PBE0-D3(BJ)//ωB97X-D3(BJ) gives the gas-phase dissociation Mo(CO)3(CNMe) → Mo(CO)3 + CNMe (CNMe: methyl isocyanide) (remark: not checked against measurements) a ΔE_diss(0 K) of 1.86 eV.
r2SCAN-D4//ωB97X-D3(BJ) gives the MoBr(CO)2 + Br channel of gas-phase MoBr2(CO)2 dissociation (remark: not checked against measurements; a ground state's spin is unsure) a ΔE_diss(0 K) of 3.66 eV.
B2GP-PLYP-D3(BJ)//ωB97X-D3(BJ) predicts that the reaction ZrCl(NH2)3(g) → ZrCl(NH2)2(g) + NH2(g) (remark: not checked against measurements) has a ΔE_diss(0 K) of 4.27 eV.
PBE0-D3(BJ)//ωB97X-D3(BJ) predicts that the TeOCl + Cl channel of gas-phase TeOCl2 dissociation (remark: not checked against measurements) has a ΔE_diss(0 K) of 2.62 eV.